Computed values

gaseous RhCl(CO)2, name: dicarbonylchlororhodium by binary-encounter-Bethe (BEB) theory on G0W0 levels//ωB97X-D3(BJ) (remark: not checked against measurements) -> maximum of the total ionization cross section σ<sub>ion</sub>(E) for electron collisions 15.1 Å², E(σ<sub>max</sub>) for electron-impact ionization 82 eV
gaseous Te(OH)(OEt), name: ethoxo(hydroxo)tellurium by binary-encounter-Bethe (BEB) theory on G0W0 levels//ωB97X-D3(BJ) (remark: this method missed its lab check) -> maximum of the total ionization cross section σ<sub>ion</sub>(E) for electron collisions 14.7 Å²
gaseous MgCp(SiH3), name: (cyclopentadienyl)(silyl)magnesium by binary-encounter-Bethe (BEB) theory on G0W0 levels//ωB97X-D3(BJ) (remark: this method missed its lab check) -> maximum of the total ionization cross section σ<sub>ion</sub>(E) for electron collisions 19.7 Å²
gaseous C2F3I, name: trifluoroiodoethylene by binary-encounter-Bethe (BEB) theory on G0W0 levels//ωB97X-D3(BJ) (remark: this method missed its lab check) -> maximum of the total ionization cross section σ<sub>ion</sub>(E) for electron collisions 11.3 Å²
gaseous SnFI2, name: fluorodiiodotin by binary-encounter-Bethe (BEB) theory on Hartree-Fock orbitals with an ωB97M-V threshold (remark: this method missed its lab check) -> maximum of the total ionization cross section σ<sub>ion</sub>(E) for electron collisions 14.1 Å²
gaseous Sn(OAc), name: (acetato)tin by binary-encounter-Bethe (BEB) theory on Hartree-Fock orbitals with an ωB97M-V threshold (remark: this method missed its lab check) -> maximum of the total ionization cross section σ<sub>ion</sub>(E) for electron collisions 10.8 Å²
gaseous SnF4(SMe2), name: (dimethyl sulfide)tetrafluorotin by binary-encounter-Bethe (BEB) theory on G0W0 levels//ωB97X-D3(BJ) (remark: this method missed its lab check) -> maximum of the total ionization cross section σ<sub>ion</sub>(E) for electron collisions 16.6 Å²
gaseous AlMe3(SMe2), name: (dimethyl sulfide)trimethylaluminium by binary-encounter-Bethe (BEB) theory on Hartree-Fock orbitals with an ωB97M-V threshold (remark: this method missed its lab check) -> maximum of the total ionization cross section σ<sub>ion</sub>(E) for electron collisions 21.9 Å²
gaseous NHCl2, name: dichloroamine by binary-encounter-Bethe (BEB) theory on G0W0 levels//ωB97X-D3(BJ) (remark: this method missed its lab check) -> maximum of the total ionization cross section σ<sub>ion</sub>(E) for electron collisions 9.01 Å²
gaseous TaF3(NH2), name: amidotrifluorotantalum by binary-encounter-Bethe (BEB) theory on G0W0 levels//ωB97X-D3(BJ) (remark: not checked against measurements) -> maximum of the total ionization cross section σ<sub>ion</sub>(E) for electron collisions 10.7 Å², E(σ<sub>max</sub>) for electron-impact ionization 97 eV
gaseous BCl3(PMe3), name: trichloro(trimethylphosphine)boron by binary-encounter-Bethe (BEB) theory on G0W0 levels//ωB97X-D3(BJ) (remark: this method missed its lab check) -> maximum of the total ionization cross section σ<sub>ion</sub>(E) for electron collisions 25.6 Å²
gaseous SnF4(NH3), name: amminetetrafluorotin by binary-encounter-Bethe (BEB) theory on Hartree-Fock orbitals with an ωB97M-V threshold (remark: this method missed its lab check) -> maximum of the total ionization cross section σ<sub>ion</sub>(E) for electron collisions 9.01 Å²
gaseous Mo(CO)3(CNMe), name: tricarbonyl(methyl isocyanide)molybdenum by binary-encounter-Bethe (BEB) theory on G0W0 levels//ωB97X-D3(BJ) (remark: not checked against measurements) -> maximum of the total ionization cross section σ<sub>ion</sub>(E) for electron collisions 23.6 Å², E(σ<sub>max</sub>) for electron-impact ionization 78 eV
gaseous RuF3(OH), name: trifluoro(hydroxo)ruthenium by binary-encounter-Bethe (BEB) theory on G0W0 levels//ωB97X-D3(BJ) (remark: not checked against measurements; a ground state's spin is unsure) -> maximum of the total ionization cross section σ<sub>ion</sub>(E) for electron collisions 10.3 Å², E(σ<sub>max</sub>) for electron-impact ionization 106 eV
gaseous LuCl3, name: lutetium trichloride by binary-encounter-Bethe (BEB) theory on G0W0 levels//ωB97X-D3(BJ) (remark: not checked against measurements) -> maximum of the total ionization cross section σ<sub>ion</sub>(E) for electron collisions 14.1 Å², E(σ<sub>max</sub>) for electron-impact ionization 73 eV
gaseous InCl2, name: indium dichloride by binary-encounter-Bethe (BEB) theory on Hartree-Fock orbitals with an ωB97M-V threshold (remark: this method missed its lab check) -> maximum of the total ionization cross section σ<sub>ion</sub>(E) for electron collisions 10.1 Å²